First-principles data

compound	space group	system	method	work function [eV]
tetragonal Mo2Pd3	No. 139	(001) face, film 9.9 angstroms in thickness	LDA	4.51